First-principles data

formula & space group & functional & result & experimental value \\
\hline
VH₂P₃O₁₀ & P2₁/c & r2SCAN+U & magnetic moment per atom 0.12 μ_B/atom & - \\
K₂Nb₃Br₉ & C2/m & r2SCAN+rVV10 & me* 6.10 m_e & - \\
CrNi₂Ir & I4̄m2 & r2SCAN & reflectance at 450 nm 61 %; reflectance at 550 nm 65 %; reflectance at 633 nm 65 %; reflectance at 650 nm 65 % & - \\
BaSnS2 & Pmn21 & HSE06 & calculated smallest valence-to-conduction band separation at the same k-point 1.38 eV; calculated energy gap including spin-orbit interaction 1.35 eV; calculated direct band gap with SOC 1.35 eV & BaSnS2 (monoclinic, P21/c): band gap 2.4 eV \\
Ca₂MgPd₂ & P4/mbm & r2SCAN & width of the energy range where the principal components of Re ε differ in sign 0.00 eV; interband ε2 averaged over 800–2500 nm 33 & - \\
SrZr(AsO4)2 & C2/m & r2SCAN & splitting of the top two valence bands 0.20 eV & - \\
TiAgAu₄ & Pmmm & r2SCAN & μ_Ti 0.72 Bohr magnetons & - \\
ScTaCoRu & F4̄3m & r2SCAN & dNN(Sc–Co) 2.72 Å; dNN(Ta–Co) 2.72 Å; dNN(Ta–Ru) 2.72 Å & - \\
RuP2O7 & P-1 & r2SCAN & conduction-band effective mass at 8° from [11̄1] 3.9 m_e; conduction-band effective mass at 18° from [11̄1̄] 4.9 m_e & - \\
Na(H₂SO₄)₃(HSO₄) & P1 & r2SCAN+rVV10 & volume 10.8 Å³/atom & - \\
Pa₂N₂Po & I4/mmm & r2SCAN & volume-normalized absorption cross section of a small nanosphere in water (400–700 nm) 5.9 μm²/μm³; volume-normalized absorption cross section of a small nanosphere in water (700–1350 nm) 4.1 μm²/μm³ & - \\
Ca₃Sb₄ & Cmcm & r2SCAN+rVV10 & interband ε2 averaged over 800–2500 nm 19 & - \\